First-principles data

Compound & Space group & System & Functional & Remark & Result & experimental value \\
\hline
ScSbO3 & R-3 & - & r²SCAN+rVV10 & - & volume 16 Å³ per atom & - \\
Rb2MgMnF6 & Fm-3m & temperature: 300 & Boltzmann equation in r²SCAN+U & without scattering by spins & mean lattice thermal conductivity in r2SCAN+U at 300 K 3.30 W/(m K); lattice thermal conductivity in its worst direction at 300 K by the Boltzmann equation in r2SCAN+U 3.34 W/(m K); ratio of the best direction's lattice thermal conductivity to the worst's at 300 K by the Boltzmann equation in r2SCAN+U 1.00 & - \\
Rb3Au3Zn4 & P-3m1 & spin-orbit: if heavy & the bands' velocities (r²SCAN, with PBEsol's spin-orbit correction) & - & plasma energy in r2SCAN, with any correction for spin-orbit coupling 4.31 eV & - \\
VO2 & Pmma & - & Meep, on r²SCAN+U with the gap of HSE06 & - & wire-grid extinction ratio at 365 nm 8.7 dB; wire-grid transmittance at 365 nm 82 % & - \\
Hf4InGaC2 & P-6m2 & - & PBEsol & - & density 11.56 g/cm³; energy above competing phases 8 meV/atom; states at Fermi level 0.26 per eV per atom & - \\
CrTaO4 & P2/m & temperature: 300 & Boltzmann equation in r²SCAN+U & - & mean width of the phonons, as a share of their frequency, in r2SCAN+U at 300 K 1.8 %; share of the lattice thermal conductivity that is tunnelling between modes at 300 K by the Boltzmann equation in r2SCAN+U 3.00 % & - \\
TaCuSi & Pnma & (001) surface & r²SCAN & - & surface energy 2.5 J/m² & - \\
Hg3WO6 & P-1 & temperature: 300 & Boltzmann equation in PET-MAD, on a structure that the potential relaxed and DFT didn't & - & mean width of the phonons, as a share of their frequency, at 300 K by the Boltzmann equation in a learned potential 10.97 % & - \\
CuSe & P-3m1 & - & r²SCAN & - & density 6.01 g/cm³; energy above competing phases -21 meV/atom; cohesive energy 3.41 eV/atom; states at Fermi level 0.53 per eV per atom & CuSe (P63/mmc): cohesive energy 603 kJ/mol (heats of formation); CuSe (klockmannite, P63/mmc): density 6.121 g/cm³ \\
In2PS & I41/amd & spin-orbit: if heavy & r²SCAN & - & resistivity at 300 K of a square wire 8 nm wide in r2SCAN, with any correction for spin-orbit coupling 25.2 μΩ cm & - \\
LiInSeS & R3m & bands: hse06, direction: fastest, kelvin: 300, field: 100, length: 50 & ensemble Monte Carlo (on r²SCAN's valleys corrected by HSE06) & - & maximum drift velocity of electrons 1.11 10⁷ cm/s; field at which electrons reach 90% of their maximum velocity 190 kV/cm; field at the electrons' peak velocity 270 kV/cm; fall of the electrons' velocity between the field of its maximum and twice that field 24 %; drift velocity of electrons at 100 kV/cm 0.66 10⁷ cm/s; mean energy of electrons at 100 kV/cm 0.056 eV & - \\
In2Ga4O9 & P-3c1 & - & an optimally tuned hybrid with spin-orbit coupling & - & computed band gap 4.3 eV & - \\
AuSi2P3 & Cc & (101) surface & r²SCAN+rVV10 & - & surface energy 0.8 J/m² & - \\
Sn4Si2TeSe2S5 & P1 & - & r²SCAN+rVV10 & - & density 4.42 g/cm³; energy above competing phases 48 meV/atom; cohesive energy 3.87 eV/atom & - \\
Na4UO5 & I4/m & - & HSE06 & - & computed least direct gap 4.15 eV; computed band gap with spin-orbit coupling 3.73 eV & - \\
Cd5P2I4 & C222 & (010) face & r²SCAN+rVV10 & may be polar & surface energy 0.6 J/m² & - \\